First-principles data

| crystal | symmetry | theory | result |
|---|---|---|---|
| Li2MgTiO4 | No. 121 | hybrid DFT (HSE06) | mean atomic volume 11.1 A^3/atom |
| chalcopyrite CuBSe2 (102) surface | No. 122 | DFT (r2SCAN) | specific surface energy 0.38 J m-2 |